Simulation summary

Crystal & Symmetry & Method & Result \\
\hline
monoclinic Ca3CdZnAs2S2 & P21/m & HSE06 & calculated direct band gap 1.69 eV \\
monoclinic hafnium niobium antimonide (Hf3Nb2Sb3) & C2/m & r2SCAN & bulk elastic modulus 142 GPa \\